Calculated properties

Within HSE, the (10-10) surface of YPd2Sb in P63/mmc (11.7 Å film) (remark: doubtful: it includes the strain energy of another functional's geometry) is found to have a surface energy of 1.3 J/m². A (100) slab of Ag8In in I4/mmm (8.7-Å-thick slab) was studied in vdW-DF2 (remark: doubtful: it includes the strain energy of another functional's geometry), where its surface energy equals 0.7 J/m². A (010) slab of Al4CaNi2Sc in Amm2 (8.0-Å-thick slab) was studied in HISS (remark: doubtful: it includes the strain energy of another functional's geometry), where its surface energy equals 1.6 J/m². The (110) surface of Zr2PdAl in P4/mmm (10.6 Å film) was studied in LDA (remark: doubtful: it includes the strain energy of another functional's geometry), where its surface energy equals 1.9 J/m². The (110) surface of AuAg5 in P4/mmm (6.1 Å film) was studied in HISS (remark: doubtful: it includes the strain energy of another functional's geometry), where its surface energy equals 0.9 J/m². Within SevenNet-0 (machine-learned potential), a (11-20) slab of PPdSr in P-6m2 (10.2-Å-thick slab) is found to have a surface energy of 0.7 J/m². The (10-10) surface of YRu2 in P63/mmc (4.5 Å film) was studied in MS1 (remark: doubtful: it includes the strain energy of another functional's geometry), where its surface energy equals 2.0 J/m². Within r2SCAN+D3(BJ)-ATM, a (11-20) slab of InMg2N in R-3m (8.0-Å-thick slab) is found to have a surface energy of 1.3 J/m². The (010) surface of Tl4SSe in C2/m (6.5 Å film) was studied in GGA-PBEsol, where its surface energy equals 0.2 J/m². Within MEAM (force field), the (10-10) surface of PdNi2 in P-3m1 (9.0 Å film) is found to have a surface energy of 1.6 J/m². Within LDA, a (10-10) slab of Pd5Zn in P-62m (8.2-Å-thick slab) (remark: doubtful: it includes the strain energy of another functional's geometry) is found to have a surface energy of 2.3 J/m². A (110) slab of Al2GeS in I-42d (9.9-Å-thick slab) was studied in PET-OMat-S (machine-learned potential), where its surface energy equals 0.6 J/m². A (101) slab of MgN2Zr in I41/amd (4.0-Å-thick slab) was studied in PET-OMAD-S (machine-learned potential), where its surface energy equals 1.6 J/m². A (101) slab of Ag2InY3 in P4/mmm (3.4-Å-thick slab) was studied in HSE (remark: doubtful: it includes the strain energy of another functional's geometry), where its surface energy equals 1.2 J/m². A (110) slab of Ru3V2Zr in P4/mmm (6.3-Å-thick slab) was studied in LDA (remark: doubtful: it includes the strain energy of another functional's geometry), where its surface energy equals 3.0 J/m². A (11-20) slab of HgInPSe in R3m (12.6-Å-thick slab) was studied in HSE, where its surface energy equals 0.4 J/m².